When the reaction COH* → OH* + C* on N-terminated ε-TaN(10-11) is calculated with rev-vdW-DF2 (remark: this method missed its lab check), the intrinsic activation energy of the surface step, from the adsorbed reactant is 0.72 eV.
When SrAl2Ge2 (P-3m1) (r2SCAN-relaxed structure) is calculated with HSE06 + Boltzmann transport with a constant mean free path (remark: the same calculation in r2SCAN missed its lab check; its Fermi surface is small, so slight doping could change this greatly; it has a gap, or nearly one, in some functional, so may be no metal; it may really have a gap in this method; the mean Hall coefficient's sign depends on the scattering that is assumed; so anisotropic that a polycrystal's value can lie far from the mean), the ordinary Hall coefficient R0 at 295 K in a weak field parallel to a (negative for electron-like carriers) is -79.7 ×10⁻¹⁰ m³/C, the normal Hall coefficient at 295 K in a weak magnetic field parallel to c (negative for n-type conduction) is -51.8 ×10⁻¹⁰ m³/C and the ordinary RH at 295 K (low-field limit, directional average, negative if electron-like) is -70.4 ×10⁻¹⁰ m³/C.
We ran DFT-r2SCAN on interstitial H in Pt (Fm-3m) (most stable site, H next to 4 Pt) (remark: run without spin, though r2SCAN would give the crystal moments) and found that its Bader charge on H is -0.03 e and its hydrogen atomic volume V from Bader partitioning is 2.1 Å^3.
We ran B2GP-PLYP-D3(BJ)//ωB97X-D3(BJ) on gaseous ReI3⁻ (sextet, anion of: rhenium triiodide) and found that its electronic energy of the quartet relative to the sextet is 0.43 eV.
We ran r²SCAN+rVV10 on the reaction C4H9S* + H* → BuSH at a full inhibitor layer of butanethiol (bound by BuSH + OH* → C4H9S* + H2O; 3.3 per nm²) on amorphous HfO2 with 6.7 OH per nm² (1.19 nm² cell) (remark: this method missed its lab check on layers' densities and losses; one patch of a glass that a learned potential made) and found that its activation energy is 0.96 eV, its reaction energy excluding product desorption is 0.95 eV, its overall reaction energy to the desorbed, non-interacting products is 2.36 eV and its energy required to desorb the gaseous product is 1.41 eV.
We ran DFT-r2SCAN on O-substituted wurtzite Al0.75Sc0.25N (anion-site fraction 6.25%) with compensating cation vacancies (cation-site fraction 2.08%) ((0001) epitaxial film, -3% biaxial strain, alloy modeled by one Al35Sc12N45O3 SQS) (remark: not checked against measurements) and found that its low-frequency dielectric constant for E ⊥ c, clamped cell is 8.60 and its clamped static relative permittivity along the c axis is 10.59.
We ran DFT-r2SCAN on Si(211) surface (Fd-3m) (18.9 Å slab, a cut that shares one atomic plane's atoms between the two sides, reconstructed in a cell of 3.85 × 18.84 Å, for the Si atom 0.56 Å below the outermost atom) (remark: may depend on the slab's thickness; the slab may have begun to change phase, so it may depend on the thickness) and found that its Bader effective charge Q is -0.15 e, its minimum Si-Si distance is 2.292 Å and its local magnetic moment is 0.00 μB.
We ran rev-vdW-DF2 on an in-plane Se divacancy in free-standing puckered monolayer SnSe (remark: an unsure charge correction; such values missed their lab check) and found that its trap level Et − Ev (+2/+1) is 0.06 eV, its trap depth Ec − Et (+2/+1) is 0.95 eV, its (+2/+1) transition level referenced to vacuum is -4.48 eV, its trap level Et − Ev (0/-2) is 0.87 eV, its trap depth Ec − Et (0/-2) is 0.15 eV and its (0/-2) transition level referenced to vacuum is -3.67 eV.
We ran harmonic transition-state theory on RPBE//rev-vdW-DF2 on the reaction SiHBr3* → SiBr3* + H* on Si-terminated TaSi2(10-12) (remark: the saddle is mainly another motion than the bond's breaking) and found that its common logarithm of the rate constant of the back reaction in s⁻¹ per site, at 300 °C and unit coverages is 5.6 and its log10 of the reactive sticking coefficient at 300 °C is -8.6.
When gas-phase Sn(NH2)2⁺ production via e⁻ + Sn(NH2)3 → Sn(NH2)2⁺ + NH2 + 2e⁻ is calculated with PBE0-D3(BJ)//ωB97X-D3(BJ) (remark: not checked against measurements), the Eth (thermochemical, 0 K) is 9.62 eV.
We ran RPBE//rev-vdW-DF2 on the decomposition of surface-bound PFO to surface-bound PO and fluorine adatom on Mo(110) (remark: not checked against measurements) and found that its energy of reaction with all species adsorbed separately is -0.54 eV.
We ran RPBE//r²SCAN+rVV10 on the reaction Si2H6(g) + H* → SiH3* + SiH4(g) (exchange with a surface group; the molecule's Si atom gives one of its own H atoms to the leaving group, and takes the surface's) at a surface Si atom on H-covered pseudomorphic Si0.5Ge0.5(001)-2×1 with the in-plane lattice of Si, film strain −2.0% (2.36 nm² surface cell) (remark: not checked against measurements; one random arrangement of the alloy) and found that its transition-state energy relative to the adsorbed state is 1.53 eV, its transition state energy with respect to the isolated reactants is 1.92 eV, its reverse barrier from the adsorbed products is 1.84 eV and its max(Ej − Ei) over all states i and later states j of the reaction path, including the desorbed state is 1.92 eV.